formula	system	method	remark	result
SiICH3* → SiCH3* + I* on the Si-terminated NbSi2(10-12) surface	-	RPBE//rev-vdW-DF2	not checked against measurements	energy of reaction with all species adsorbed separately -0.98 eV
adlayer of MoCp on Mo(110)	1.12 nm² cell	rev-vdW-DF2	-	electron work function at a surface coverage of 4.5 nm⁻² 3.29 eV; average Bader charge per adsorbate at a coverage of 4.5 nm⁻² -0.20 e